Calculations on PoCl [C2/m] (+1.5% biaxial strain in the (001) plane) with LDA (remark: doubtful: it relaxed to a cell whose proportions differ from the given one's by over 8%; without LO-TO splitting) yield a highest zone-center phonon frequency of 189 cm-1.